Calculated properties

formula & space group & case & method & remark & result \\
\hline
CaMg₃Al₈ & No. 156 & Ga atom occupying an Al lattice site (site 4 of 4), 1 in 24 & BEEF-vdW & - & density of states within about 0.4 eV of the Fermi energy 0.433 states/eV per atom \\
Hf₆AgSb₂ & - & (101̄0) thin film, about 13 Å thick (on the ordered crystal's own axes), with Ti for the outermost Hf & GGA-PBEsol & doubtful & density of states within about 0.2 eV of the Fermi energy 0.885 states/eV per atom; largest atomic spin magnetic moment 1.044 μB \\
BaRh₂B₂ & No. 139 & (101) facet, 3.7 Å film & r²SCAN & doubtful & density of states within about 0.2 eV of the Fermi energy 0.578 states/eV per atom \\
BeCdSSe & No. 156 & (112̄0) facet, 9.5 Å film & HISS & - & ionization energy 6.22 eV \\
Cs₂CaICl₃ & No. 71 & - & WC & doubtful & direction-averaged hole mass m_h (harmonic mean) 1.691 m_0 \\
L12 Ni3Fe & Pm-3m & (311) surface, 6.3 Å film & optPBE-vdW & - & density of states within about 0.2 eV of the Fermi energy 1.049 states/eV per atom; spin polarization ratio near the Fermi energy -65.93 %; largest atomic spin magnetic moment 2.976 μB \\
Rb₂NbCl₆ & No. 225 & vanadium atom occupying a Nb lattice site, 1 in 4 & r²SCAN & doubtful: the run may have ended in a false, metastable or unconverged electronic or spin state & average bond length at the dopant site (6 nearest neighbors) 2.401 angstrom \\
Mg₄Sn₃Ge₃O₁₆ & No. 156 & neutral interstitial H, 26-atom cell & DFT-LDA & - & calculated width of the largest electronic gap close to E_F 2.072 eV; calculated energy separation between the highest filled and lowest empty states 0.000 eV \\
La₈Rh₃Co & No. 166 & - & r²SCAN-L & - & density of states within about 0.4 eV of the Fermi energy 0.994 states/eV per atom \\
Ta₃W₃C₂N₄ & No. 156 & - & rMGGAC & - & density of states within about 0.4 eV of the Fermi energy 0.177 states/eV per atom \\
UPt₂Si₂ & No. 69 & Nb atom occupying a U lattice site, 1 in 6 & GGA-PBEsol & doubtful: the moment doesn't fit the electron count, so bands are partly filled on this k-mesh & cell spin magnetic moment 2.332 μB; largest atomic spin magnetic moment 1.991 μB \\
ScAuGa & P-6m2 & - & r²SCAN & - & a-axis lattice constant 4.401 angstrom; unit-cell parameter c 6.543 angstrom \\
TaMn4Zn & F-43m & - & GGA-PBEsol & - & density of states within about 0.4 eV of the Fermi energy 1.228 states/eV per atom; spin polarization ratio near the Fermi energy 16.24 % \\
Mg3Sc3CuGe2 & P-62m & (10-10) surface, 12.1 Å film & r²SCAN & - & surface energy per unit area 1.32 J/m² \\
Ti₃Mn₃Cr₂ & No. 166 & - & DFT-LDA & doubtful: it includes the strain energy of another functional's geometry & E_form -0.18 eV/atom \\
Sn₃SSe₅ & No. 157 & - & DFT-LDA & - & E_form -0.37 eV/atom \\